DFT results

Q: What does DFT (r2SCAN) give for Pb(Si) in β-Si₃N₄ (space group P6₃/m) (net spin 0 μB at charge 0 and 1 μB at charge -1) (remark: one charge is never the lowest (negative U); such energies were too low in their lab check)?
A: The classical (Franck-Condon) emission energy for radiative electron capture at charge 0 is 0.85 eV, the vertical optical transition energy for electron ionization at q = -1 is 2.69 eV, the vertical emission energy for radiative hole capture at charge state -1 is 2.30 eV and the E_abs for hole photoemission to the valence band from q = 0 (vertical) is 4.14 eV.

Task: estimate the HISS result for Na(Ga) in wurtzite GaN (net spin 1 μB at charge -1 and 0 μB at charge -2) (remark: such values missed their lab check).
Answer: classical (Franck-Condon) emission energy for radiative electron capture at charge -1 1.66 eV, vertical optical transition energy for electron ionization at q = -2 3.09 eV, vertical emission energy for radiative hole capture at charge state -2 0.97 eV and E_abs for hole photoemission to the valence band from q = -1 (vertical) 2.40 eV

Q: What does HISS give for Cd on Al's site in alpha-Al2O3 (space group R-3c) (net spin 2 μB at charge +1 and 1 μB at charge 0) (remark: such values missed their lab check)?
A: The classical (Franck-Condon) emission energy for radiative electron capture at charge +1 is 7.25 eV, the vertical optical transition energy for electron ionization at q = 0 is 9.21 eV, the vertical emission energy for radiative hole capture at charge state 0 is 0.23 eV and the E_abs for hole photoemission to the valence band from q = +1 (vertical) is 2.20 eV.

Task: estimate the hybrid DFT (HSE06) result for interstitial Ti in 4H-SiC (space group P63mc) (net spin 1 μB at charge +3 and 2 μB at charge +2) (remark: such energies were too low in their lab check).
Answer: classical (Franck-Condon) emission energy for radiative electron capture at charge +3 1.95 eV, vertical optical transition energy for electron ionization at q = +2 2.77 eV, vertical emission energy for radiative hole capture at charge state +2 0.37 eV and E_abs for hole photoemission to the valence band from q = +3 (vertical) 1.19 eV

Task: estimate the DD-r2SCAN result for Ru on Zr's site in monoclinic ZrO2 (space group P21/c) (net spin 2 μB at charge 0 and 1 μB at charge -1) (remark: such values missed their lab check).
Answer: classical (Franck-Condon) emission energy for radiative electron capture at charge 0 1.98 eV and vertical optical transition energy for electron ionization at q = -1 3.73 eV

Q: What does hybrid DFT (HSE06) give for a Clᵢ-Sb(Si) pair in diamond cubic Si (net spin 1 μB at charge +1 and 0 μB at charge 0, in a metastable form at charge 0) (remark: one charge is never the lowest (negative U); the pair isn't bound at some charges; such energies were too low in their lab check)?
A: The classical (Franck-Condon) emission energy for radiative electron capture at charge +1 is 0.10 eV, the vertical optical transition energy for electron ionization at q = 0 is 0.63 eV, the vertical emission energy for radiative hole capture at charge state 0 is 0.51 eV and the E_abs for hole photoemission to the valence band from q = +1 (vertical) is 1.04 eV.

Task: estimate the DD-r2SCAN result for Mo(Hf) in monoclinic HfO₂ (space group P2₁/c) (net spin 0 μB at charge +2 and 1 μB at charge +1) (remark: the host also self-traps holes; such values missed their lab check).
Answer: vertical emission energy for radiative hole capture at charge state +1 1.29 eV and E_abs for hole photoemission to the valence band from q = +2 (vertical) 3.23 eV

Task: estimate the HISS result for Tc on Ga's site in β-Ga2O3 (space group C2/m) (on the Ga site with 6 O neighbours at a mean 2.00 Å, net spin 3 μB at charge +1 and 2 μB at charge 0) (remark: the host also self-traps holes; such values missed their lab check).
Answer: vertical emission energy for radiative hole capture at charge state 0 3.10 eV and E_abs for hole photoemission to the valence band from q = +1 (vertical) 4.96 eV

Task: estimate the DD-r2SCAN result for a vacancy of Ge next to interstitial F in diamond-cubic Ge (space group Fd-3m) (net spin 1 μB at charge 0 and 2 μB at charge -1) (remark: the spin is unsure; such values missed their lab check).
Answer: classical (Franck-Condon) emission energy for radiative electron capture at charge 0 0.36 eV, vertical optical transition energy for electron ionization at q = -1 0.52 eV, vertical emission energy for radiative hole capture at charge state -1 0.19 eV and E_abs for hole photoemission to the valence band from q = 0 (vertical) 0.34 eV

Task: estimate the DFT (r2SCAN) result for Re(Ga) in ZnGaInO₄ (space group P2/m) (with its cations ordered, net spin 1 μB at charge +3 and 2 μB at charge +2) (remark: such energies were too low in their lab check).
Answer: classical (Franck-Condon) emission energy for radiative electron capture at charge +3 0.44 eV and E_abs for hole photoemission to the valence band from q = +3 (vertical) 1.35 eV

Q: What does hybrid DFT (HSE06) give for Cu on Si's site in α-quartz SiO2 (space group P3221) (net spin 2 μB at charge -1 and 1 μB at charge -2) (remark: such energies were too low in their lab check)?
A: The classical (Franck-Condon) emission energy for radiative electron capture at charge -1 is 2.39 eV, the vertical optical transition energy for electron ionization at q = -2 is 4.49 eV, the vertical emission energy for radiative hole capture at charge state -2 is 3.33 eV and the E_abs for hole photoemission to the valence band from q = -1 (vertical) is 5.43 eV.

Q: What does DFT (r2SCAN) give for V(In) in bixbyite In₂O₃ (on the In site with 6 O neighbours at a mean 2.19 Å, net spin 1 μB at charge 0 and 0 μB at charge -1) (remark: one charge is never the lowest (negative U); a lower electronic state was found; the host also self-traps holes; such energies were too low in their lab check)?
A: The vertical emission energy for radiative hole capture at charge state -1 is 0.37 eV.

Q: What does hybrid DFT (HSE06) give for Y(Hf) in ordered Hf₀.₅Zr₀.₅O₂ (space group Pc) (net spin 2 μB at charge +1 and 1 μB at charge 0, in a metastable form at charge 0) (remark: the same atoms are lower as another defect; such energies were too low in their lab check)?
A: The classical (Franck-Condon) emission energy for radiative electron capture at charge +1 is 3.74 eV.

Task: estimate the hybrid DFT (HSE06) result for V(B) in cubic BAs (space group F-43m) (net spin 2 μB at charge -1 and 1 μB at charge -2) (remark: the spin is unsure; such energies were too low in their lab check).
Answer: classical (Franck-Condon) emission energy for radiative electron capture at charge -1 0.55 eV, vertical optical transition energy for electron ionization at q = -2 0.81 eV, vertical emission energy for radiative hole capture at charge state -2 1.02 eV and E_abs for hole photoemission to the valence band from q = -1 (vertical) 1.28 eV

Q: What does hybrid DFT (HSE06) give for Ni on Zn's site in zinc-blende ZnSe (space group F-43m) (net spin 2 μB at charge 0 and 1 μB at charge -1) (remark: such energies were too low in their lab check)?
A: The classical (Franck-Condon) emission energy for radiative electron capture at charge 0 is 0.41 eV, the vertical optical transition energy for electron ionization at q = -1 is 0.82 eV, the vertical emission energy for radiative hole capture at charge state -1 is 1.60 eV and the E_abs for hole photoemission to the valence band from q = 0 (vertical) is 2.01 eV.

Task: estimate the hybrid DFT (HSE06) result for Y on Al's site next to a vacancy of Al in wurtzite AlN (space group P63mc) (net spin 3 μB at charge 0 and 2 μB at charge -1) (remark: the spin is unsure; such energies were too low in their lab check).
Answer: classical (Franck-Condon) emission energy for radiative electron capture at charge 0 3.42 eV, vertical optical transition energy for electron ionization at q = -1 4.45 eV, vertical emission energy for radiative hole capture at charge state -1 1.15 eV and E_abs for hole photoemission to the valence band from q = 0 (vertical) 2.17 eV

Q: What does hybrid DFT (HSE06) give for Cd(Si) in zinc-blende Si₀.₅Ge₀.₅ (space group F-43m) (an ordered alloy, net spin 2 μB at charge 0 and 1 μB at charge -1) (remark: the spin is unsure; such energies were too low in their lab check)?
A: The classical (Franck-Condon) emission energy for radiative electron capture at charge 0 is 0.70 eV and the E_abs for hole photoemission to the valence band from q = 0 (vertical) is 0.39 eV.